First-principles data

Mo(110) surface with a 1/2 ML (2×1) oxygen overlayer in threefold sites, Cl atom (bonded to 3 Mo of the surface) of reacted BCl3 (split into BCl2 (on Mo and O) and Cl (on Mo)), coverage 0.89 per nm² by PBEsol ΔSCF on r2SCAN+rVV10 geometries (remark: not checked against measurements; other products may be lower) => core-level Cl 2p3/2 binding-energy shift (relative to Cl bonded to B in gaseous BCl3, after adding the adsorbate-free surface's work function) -2.68 eV
α-cristobalite SiO2(101) with 4.9 single silanols per nm², Cl atom (in Cl3GaHHfO2; bonded to Hf; one of 3 alike) of the adsorbed product of the step Ga-O-H* + HfCl4 → Ga-O-HfCl3* + HCl (earlier: GaMe3 binds at O-H and loses Me as CH4, then H2O replaces the grafted group's Me with OH, releasing CH4 (twice)), coverage 0.61 per nm² by HSE06 ΔSCF on r2SCAN+rVV10 geometries (remark: not checked against measurements; the product may have lower forms) => core-level Cl 2p3/2 binding-energy shift (relative to Cl bonded to Hf in gaseous HfCl4) -1.80 eV
clean Ir(111), Cl atom (in ClP; bonded to P) of reacted PCl3 (split into ClP (on Ir) and 2 × Cl (on Ir)), coverage 0.98 per nm² by PBEsol ΔSCF on r2SCAN+rVV10 geometries (remark: not checked against measurements; other products may be lower) => core-level Cl 2p3/2 binding-energy shift (relative to Cl bonded to P in gaseous PCl3, after adding the adsorbate-free surface's work function) -1.85 eV
Ru(0001)-p(2×2)-O (θ = 1/4, hcp sites), Cl atom (in Cl3Ti; bonded to Ti, and to Ru of the surface; one of 2 alike) of the adsorbed product of the step TiCl4 → TiCl3* + Cl*, coverage 0.99 per nm² by r2SCAN ΔSCF on r2SCAN+rVV10 geometries (remark: not checked against measurements; the product may have lower forms) => core-level Cl 2p3/2 binding-energy shift (relative to Cl bonded to Ti in gaseous TiCl4, after adding the adsorbate-free surface's work function) -2.64 eV, initial-state part of the Cl 2p3/2 shift (relative to Cl bonded to Ti in gaseous TiCl4, after adding the adsorbate-free surface's work function) -0.24 eV, final-state (screening) part of the Cl 2p3/2 shift (relative to Cl bonded to Ti in gaseous TiCl4, after adding the adsorbate-free surface's work function) -2.40 eV
clean W(110), Cl atom (bonded to 3 W of the surface; one of 4 alike) of the adsorbed product of the step MoCl3* → MoCl2* + Cl* (earlier: MoCl5 dissociates at its bond to Cl, then the fragment gives Cl to the face), coverage 0.88 per nm² by r2SCAN ΔSCF on r2SCAN+rVV10 geometries (remark: not checked against measurements; one Cl had left the Mo atom beforehand, which the equation doesn't show; the product may have lower forms) => core-level Cl 2p3/2 binding-energy shift (relative to Cl bonded to H in gaseous HCl, after adding the adsorbate-free surface's work function) -3.02 eV, initial-state part of the Cl 2p3/2 shift (relative to Cl bonded to H in gaseous HCl, after adding the adsorbate-free surface's work function) 1.40 eV, final-state (screening) part of the Cl 2p3/2 shift (relative to Cl bonded to H in gaseous HCl, after adding the adsorbate-free surface's work function) -4.42 eV
2×1-reconstructed Si(100) slab with both atoms of every dimer singly F-terminated, Cl atom (in AlCl2; bonded to Al; Cl-Al 2.13 Å) of reacted AlCl3 (split into AlCl2F (with F from the slab, on F) and Cl (on Si)), coverage 0.85 per nm² by HSE06 ΔSCF on r2SCAN+rVV10 geometries (remark: not checked against measurements; other products may be lower) => core-level Cl 2p3/2 binding-energy shift (relative to Cl bonded to Al in gaseous AlCl3) -1.51 eV
hydroxylated m-HfO2(-111) with terminal and bridging OH coverages of 2.3 and 2.3 nm⁻², Cl atom (in Cl3Zr; bonded to Zr) of reacted ZrCl4 (split into Cl3Zr (on Hf and O) and Cl (on Hf)), coverage 0.76 per nm² by r2SCAN ΔSCF on r2SCAN+rVV10 geometries (remark: not checked against measurements; other products may be lower) => core-level Cl 2p3/2 binding-energy shift (relative to Cl bonded to Zr in gaseous ZrCl4) -2.68 eV, initial-state part of the Cl 2p3/2 shift (relative to Cl bonded to Zr in gaseous ZrCl4) -1.54 eV, final-state (screening) part of the Cl 2p3/2 shift (relative to Cl bonded to Zr in gaseous ZrCl4) -1.14 eV
hydroxyl-terminated α-Al2O3(0001) at a bridging OH coverage of 15.3 nm⁻², Cl atom (bonded to Mo; accepting an H bond from O) of intact adsorbed MoOCl4, coverage 0.73 per nm² by r2SCAN ΔSCF on r2SCAN+rVV10 geometries (remark: not checked against measurements; a bond of the surface opens; less sure, as electrons probably drifted into a level that the hole pulls down) => core-level Cl 2p3/2 binding-energy shift (relative to Cl bonded to Mo in gaseous MoOCl4) -3.50 eV, final-state (screening) part of the Cl 2p3/2 shift (relative to Cl bonded to Mo in gaseous MoOCl4) -0.77 eV
(0001)-oriented β-Si3N4 with surface concentrations of 6.0 × 10¹⁴ NH2/cm² and 6.0 × 10¹⁴ NH/cm², Cl atom (in BClH2N; bonded to B) of the adsorbed product of the step N-BCl2* + NH3 → N-BCl(NH2)* + HCl (earlier: BCl3 binds at N-H and loses Cl as HCl), coverage 0.67 per nm² by r2SCAN ΔSCF on r2SCAN+rVV10 geometries (remark: not checked against measurements; the product may have lower forms) => core-level Cl 2p3/2 binding-energy shift (relative to Cl bonded to B in gaseous BCl3) -3.24 eV, initial-state part of the Cl 2p3/2 shift (relative to Cl bonded to B in gaseous BCl3) -2.26 eV, final-state (screening) part of the Cl 2p3/2 shift (relative to Cl bonded to B in gaseous BCl3) -0.98 eV
Ge(100)-(2×1), with one OH and one H on each dimer, and every OH on the same side of the row, Cl atom (in BCl2; bonded to B; one of 2 alike) of the adsorbed product of the step O-H* + BCl3 → O-BCl2* + HCl, coverage 0.78 per nm² by HSE06 ΔSCF on r2SCAN+rVV10 geometries (remark: not checked against measurements; the product may have lower forms) => core-level Cl 2p3/2 binding-energy shift (relative to Cl bonded to B in gaseous BCl3) -2.12 eV
bare amorphous InGaZnO4 substrate, Cl atom (in a molecule with no bond to the surface; bonded to 2 F) of intact adsorbed ClF3, coverage 0.86 per nm² by r2SCAN ΔSCF on r2SCAN+rVV10 geometries (remark: not checked against measurements; one small patch, and a learned potential made the glass; partly dissociated, with a bond stretched by over 18%; at best metastable, as a reacted form is lower; less sure, as electrons probably drifted into a level that the hole pulls down; a charge-transfer final state, so the main line may lie higher) => core-level Cl 2p3/2 binding-energy shift (relative to Cl bonded to 3 F in gaseous ClF3) -3.33 eV, final-state (screening) part of the Cl 2p3/2 shift (relative to Cl bonded to 3 F in gaseous ClF3) -2.87 eV
clean Cu(111), Cl atom (bonded to As, and to Cu of the surface) of intact adsorbed AsCl3, coverage 1.14 per nm² by r2SCAN ΔSCF on r2SCAN+rVV10 geometries (remark: not checked against measurements; at best metastable, as a reacted form is lower) => core-level Cl 2p3/2 binding-energy shift (relative to Cl bonded to As in gaseous AsCl3, after adding the adsorbate-free surface's work function) -2.83 eV, initial-state part of the Cl 2p3/2 shift (relative to Cl bonded to As in gaseous AsCl3, after adding the adsorbate-free surface's work function) 0.28 eV, final-state (screening) part of the Cl 2p3/2 shift (relative to Cl bonded to As in gaseous AsCl3, after adding the adsorbate-free surface's work function) -3.11 eV
clean NiSi(010) surface (indexed in Pnma with b as the shortest axis), Cl atom (in BCl2; bonded to B, and to Ni of the surface) of reacted BCl3 (split into BCl2 (on Ni and Si) and Cl (on Si)), coverage 0.89 per nm² by RPBE ΔSCF on r2SCAN+rVV10 geometries (remark: not checked against measurements; the thin slab distorts; the surface is metastable, as it has a lower form; other products may be lower) => core-level Cl 2p3/2 binding-energy shift (relative to Cl bonded to B in gaseous BCl3, after adding the adsorbate-free surface's work function) -3.57 eV
bare RuAl(110) surface, Cl atom (bonded to Al and 2 Ru of the surface) of reacted TiCl4 (split into Cl3Ti (on Al and Ru) and Cl (on Al and Ru)), coverage 1.00 per nm² by RPBE ΔSCF on r2SCAN+rVV10 geometries (remark: not checked against measurements; other products may be lower) => core-level Cl 2p3/2 binding-energy shift (relative to Cl bonded to Ti in gaseous TiCl4, after adding the adsorbate-free surface's work function) -2.44 eV
bare C54-TiSi2(001), Cl atom (in Cl4Ta; bonded to Ta, and to Ti of the surface; Cl-Ta 2.53 Å, Cl-surface Ti 2.90 Å) of reacted TaCl5 (split into Cl4Ta (on Si and Ti) and Cl (on Ti)), coverage 0.64 per nm² by r2SCAN ΔSCF on r2SCAN+rVV10 geometries (remark: not checked against measurements; the thin slab distorts; the surface is metastable, as it has a lower form; other products may be lower) => core-level Cl 2p3/2 binding-energy shift (relative to Cl bonded to Ta in gaseous TaCl5, the mean over its unlike such atoms, after adding the adsorbate-free surface's work function) -3.38 eV, initial-state part of the Cl 2p3/2 shift (relative to Cl bonded to Ta in gaseous TaCl5, the mean over its unlike such atoms, after adding the adsorbate-free surface's work function) -1.17 eV, final-state (screening) part of the Cl 2p3/2 shift (relative to Cl bonded to Ta in gaseous TaCl5, the mean over its unlike such atoms, after adding the adsorbate-free surface's work function) -2.21 eV